According to r2SCAN ΔSCF on r2SCAN+rVV10 geometries, a surface Ir atom (bonded to 9 Ir, and to O of the adsorbate; 0.1 Å above the adsorbate-free surface's top heavy atom) beside intact adsorbed EtOH on pristine Ir(111) (0.98 nm⁻² coverage) has a core-level Ir 4f7/2 binding energy (from the Fermi level, calibrated to one measured line) of 60.64 eV, a core-level Ir 4f7/2 binding-energy shift (relative to the substrate's own line) of -0.17 eV, an initial-state part of the Ir 4f7/2 shift (relative to the substrate's own line) of -0.19 eV and a final-state (screening) part of the Ir 4f7/2 shift (relative to the substrate's own line) of 0.02 eV.